When B trapped at a vacancy in Ru in P6_3/mmc, hexagonal (B in 8-fold Ru coordination) is calculated with r²SCAN, the shortest boron-ruthenium distance is 2.20 angstrom and the B offset from the closest perfect-lattice Ru position (a vacancy) is 0.64 angstrom.